At the r²SCAN level, Ga₃PdNi₂Mg₃ (P6̄, no. 174) shows a ρ of 6.251 g/cm³, an average nearest-neighbor distance of 2.581 Å, an a-axis lattice constant of 7.179 Å, a lattice parameter c of 3.011 Å, an avg. distance from Pd to its 11 NNs of 2.759 Å and an avg. distance from Ni to its 11 NNs of 2.682 Å. According to BEEF-vdW, Se-site P (P_Se) (site 1 of 2) in ScMgSe₂ (R3m, no. 160) (on 1 of 14 sublattice sites) has a DOS near E_F (about ±0.4 eV) of 0.523 states/eV per atom. At the r²SCAN level, Zr-site Hf (Hf_Zr) (13-fold site) in Sn₂Zr₆O (P4/mnc, no. 128) (on 1 of 24 sublattice sites) shows a substitution energy E_sub of 0.33 eV. According to PET-OMAD-S+D3(BJ) (machine-learned potential), Ga₂Te₅ (C2/m, no. 12) has a bulk modulus of 34 GPa. According to PBEsol, Ir₂Fe₂O₇ (Fd3̄m, no. 227) (remark: not the ground state) has a magnetic moment of 0.67 μB/atom. At the HISS level, a two-dimensional crystal of ScSbSe₃ (P2₁/m, no. 11) (2 layers thick) shows an electron affinity (EA) of 4.36 eV. At the optB88-vdW level, the (010) face of HgMg₂S₃ (Fdd2, no. 43) (film 12.1 angstroms in thickness) (remark: doubtful: it includes the strain energy of another functional's geometry) shows a surface formation energy of 0.58 J m⁻². At the r²SCAN+SOC level, a neutral Zr antisite on the Zn site (Zr_Zn) in Zn₃RuZr₂ (R3̄m, no. 166) (24-atom supercell, referenced to the pure elements) shows a defect formation energy of 0.70 eV. At the r²SCAN level, In-site Cu (Cu_In) in wurtzite InAs (P6₃mc, no. 186) (on 1 of 18 sublattice sites) shows an a-axis lattice constant of 4.270 Å, a lattice parameter c of 7.069 Å, a mean dopant-site bond length (CN = 4) of 2.399 Å and a relative variation of the volume per atom of -2.017 %. At the PET-OMat-S (machine-learned potential) level, Mo₂CrCN₂ (P6̄m2, no. 187) (remark: without LO-TO splitting) shows a highest-frequency Γ mode without LO–TO splitting of 642 1/cm. At the PET-MAD-S 1.6 (machine-learned potential) level, L12 Ir₃Hf shows a longitudinal acoustic velocity (polycrystalline average) of 4.902 km s⁻¹, a shear sound speed (polycrystalline) of 2.969 km s⁻¹ and a Debye temperature from elastic constants of 393.0 K. According to PBEsol, the (101) face of D1a Ni₄W (film 9.0 angstroms in thickness) has a DOS near E_F (about ±0.2 eV) of 0.924 states/eV per atom. At the r²SCAN level, the (110) face of AlFeMnW (F4̄3m, no. 216) (film 8.2 angstroms in thickness) (remark: doubtful) shows a workfunction of 4.66 eV. According to r²SCAN, the (001) face of TaInO₄ (C2/m, no. 12) (film 6.6 angstroms in thickness) has a calculated smallest direct gap of 2.968 eV. According to WC, Au₃Pd₃Mg (P6₃/m, no. 176) (remark: doubtful: it includes the strain energy of another functional's geometry) has a ΔE_f of -0.31 eV per atom. At the HSEsol level, a neutral Se vacancy (V_Se) in ZrScPSe (R3m, no. 160) (52-atom simulation cell) shows a DOS near E_F (about ±0.4 eV) of 0.291 states/eV per atom. At the r²SCAN+SOC level, the (0001) surface of MnCo3 (R-3m) (3.9 Å film) shows a workfunction of 4.75 eV. According to PET-MAD-S 1.6 (machine-learned potential), Zr substituting for Ti in Mg2TiIr5B2 (P4/mbm) (1 in 4) has a substitution energy E_sub of 0.63 eV. According to r²SCAN, RaN₂ (C2/c, no. 15) has a minimum distance between any two atoms of 1.230 Å. At the r²SCAN level, ZnCd4S4Se (P1) shows a conduction-band effective mass of 0.15 mₑ. At the PBEsol level, the (100) face of Ta₂Si (Pnma, no. 62) (film 13.4 angstroms in thickness) shows a surface formation energy of 3.46 J m⁻². According to r²SCAN+rVV10, vanadium-site Mn (Mn_V) (site 4 of 4) in Mo₃V₈Hf (P3m1, no. 156) (on 1 of 24 sublattice sites) has a DOS near E_F (about ±0.4 eV) of 0.733 states/eV per atom. According to HSE06, the (110) face of AlMg₃Sr₄ (P4/mmm, no. 123) (film 8.6 angstroms in thickness) has a workfunction of 2.83 eV. At the BLYP level, Sn₃Cu₇Pd₂ (Imm2, no. 44) shows a DOS near E_F (about ±0.4 eV) of 0.308 states/eV per atom.